Calculated properties

CuSe3Th4 in I4/mmm, No. 139 by r2SCAN+rVV10 -> phonon mean free path at 50% cumulative lattice thermal conductivity at 300 K (BTE, r2SCAN) 94.2 nm, 4-phonon to total scattering rate ratio for heat-carrying modes (phonon BTE, r2SCAN, 300 K) 18.0 %
GeO3Sn in R-3, No. 148 by r2SCAN+rVV10 -> phonon mean free path at 50% cumulative lattice thermal conductivity at 300 K (BTE, r2SCAN) 205.2 nm, mean κ_lat at 300 K with no phonon–isotope scattering (r2SCAN phonon BTE) 21.58 W/(m K), 4-phonon to total scattering rate ratio for heat-carrying modes (phonon BTE, r2SCAN, 300 K) 2.6 %